{"formula": "O1 Pb2 Ti6", "sg": "#164", "case": "point defect Bi_{Pb}, 1/6 substitution", "xc": "DFT-PBEsol", "ΔE_sub [eV]": -0.12}